Be + Y system (two neutral atoms in free space), lowest electronic state found, relative to the separated-atom limit by scalar-relativistic PBE0 (remark: not checked against measurements) -> pair potential V(r) at r = 0.1 Å 10729.8 eV, pair potential V(r) at r = 0.125 Å 7410.3 eV, pair potential V(r) at r = 0.15 Å 5354.0 eV, pair potential V(r) at r = 0.2 Å 3100.5 eV, pair potential V(r) at r = 0.25 Å 2002.3 eV, pair potential V(r) at r = 0.3 Å 1384.2 eV
polar o-phase of HfO2 (space group Pca2_1) doped with Mo at 6.25% of cation sites and charge-balanced by vacancies on 3.12% of cation sites, σ = 0, Hf29Mo2O64 SQS (one configuration), monodomain, direction 1 = longest axis, direction 3 = +P defined from the fluorite structure by PBEsol (remark: not checked against measurements) -> e33 -1.50 C/m2, e31 -2.25 C/m2, e32 -1.60 C/m2, e15 -0.31 C/m2, e24 0.58 C/m2
free-standing rutile (P42/mnm) SnO2(100) slab with 3 cation layers, adsorbate-free by PBEsol on r2SCAN+rVV10 geometries (remark: not checked against measurements) -> E_surf (mean of both faces) 1.27 J m⁻², relative energy E_rel (bulk P42/mnm rutile = 0) 802.1 meV per cation, abs. face-to-face vacuum-level offset 0.00 eV
scandium trialuminide (space group Pm-3m), H atoms randomly occupying interstitial sites, defect-to-lattice-site ratio 12.0:100, DFT site search used to set the initial position by PBEsol (remark: the interstitials may not be on their most stable site) -> density of states at the Fermi level 0.32 states/(eV atom)
methylated amorphous SiO2 (a model of SiOCH), with 2.8 Si-CH3 and 1.4 OH per nm², MoCl5 adsorbed, 1.45 nm² cell by transition-state theory on HSE06-D3(BJ)//r2SCAN+rVV10 (remark: not checked against measurements; one patch of a glass that a learned potential made; the slab may have a lower form) -> activation energy for molecular desorption from the Arrhenius equation at 250 °C 0.76 eV, base-10 logarithm of the rate constant for desorption of the intact molecule in s⁻¹ at 150 °C 8.4, base-10 logarithm of the rate constant for desorption of the intact molecule in s⁻¹ at 250 °C 10.1, base-10 logarithm of the rate constant for desorption of the intact molecule in s⁻¹ at 350 °C 11.3, base-10 logarithm of the rate constant for desorption of the intact molecule in s⁻¹ at 450 °C 12.1
a single Rh adatom on Rh(100) by r2SCAN+rVV10 (remark: this method missed its lab check on barriers; the program warned about an electronic state) -> adatom migration barrier for hopping in the most favourable direction 0.937 eV, activation energy for adatom exchange with a surface atom 1.143 eV
clean c-TaN(100) with a distorted structure, Si atom (in Cl2HSi; bonded to H and 2 Cl, and to Ta of the surface) of reacted SiHCl3 (split into Cl2HSi (on Ta) and Cl (on Ta)), adsorption density 0.65 nm⁻² by PBEsol ΔSCF on r2SCAN+rVV10 geometries (remark: its lab check passed, but had no case like this; the thin slab distorts; the surface is metastable, as it has a lower form; the slab is probably too thin, so it may be 0.4 eV off; other products may be lower) -> binding energy of the Si 2p3/2 photoemission line (zero at the Fermi level, calibrated using one measured line) 101.39 eV
GeAsSe (space group Pnna), silicon interstitial defect (Si(i)) by DD-RSH-CAM (remark: a further charge may be stable; a lower state may be missing; the guest may have taken a host atom's site; this method missed its lab check) -> lowest stable defect charge state 0.00 e
MoO2Cl2* dissociation to MoO2Cl* + Cl* on CH3/Mo(110) with 3.6 CH3 species/nm², slab area 1.12 × 10⁻¹⁴ cm² per cell by rev-vdW-DF2 (remark: this method missed its lab check on clean surfaces' barriers) -> activation energy (E_a) relative to the adsorbed reactant state 0.28 eV, saddle-point energy with respect to the gaseous reactant -4.16 eV, transition-state energy relative to that on the clean surface, both referenced to the gas phase 0.33 eV
amorphous In-Ga-O with In:Ga = 1:2, Ga atom (bonded to 5 O at 1.86 to 2.02 Å), pristine, quenched model 1 by LAK on r2SCAN geometries (remark: such values missed their lab check; a learned potential made the glass) -> ⁷¹Ga QCC (C_Q) 14.9 MHz
amorphous In-Ga-Zn-O (In:Ga:Zn = 2:1:1), O atom (bonded to 1 In, 1 Ga and 1 Zn; 2.51 Å from the defect) at interstitial H (charge -1; as a hydroxyl; nearest metals Zn at 2.3 Å, In at 2.6 Å, In at 2.7 Å, In at 3.0 Å and In at 3.0 Å) by r²SCAN (remark: not checked against measurements; a learned potential made the glass; it may ionize in a larger cell; metals trap two of the electrons, and in HSE06 such forms are almost never as stable as charge +1; without the cell's charged background, about 0.2 eV higher per unit of positive charge; with the core hole its sign may differ) -> O 1s binding energy shift in the initial-state approximation, relative to the O mean in the pristine film -0.20 eV, defect-induced initial-state shift in the O 1s binding energy of the same atom 0.01 eV
amorphous In-Ga-Zn oxide (In:Ga:Zn = 3:1:1), In atom (bonded to 6 O; 3.27 Å from the defect) at interstitial H (charge -1; as a hydroxyl; nearest metals In at 2.7 Å, In at 2.7 Å, In at 3.0 Å, In at 3.3 Å and In at 3.5 Å) by LAK on r2SCAN geometries (remark: such values missed their lab check, which had only other elements; a learned potential made the glass; it may ionize in a larger cell; metals trap two of the electrons, and in HSE06 such forms are almost never as stable as charge +1) -> C_Q(¹¹⁵In) 195 MHz